Simulation summary

Q: What does r2SCAN+rVV10 give for O-deficient, Sc-doped monoclinic ZrO$_2$ (P21/c), 12.5% of cation sites holding Sc and 3.12% of O sites empty for charge neutrality (epitaxial constraint: polar phase (111), biaxial strain +2%, orientation of lowest energy for this phase, 1 SQS, Zr$_{28}$Sc$_4$O$_{62}$)?
A: The mean Born charge of scandium is 3.92 e, the mean Born charge of zirconium is 5.26 e and the mean Born charge of oxygen is -2.63 e.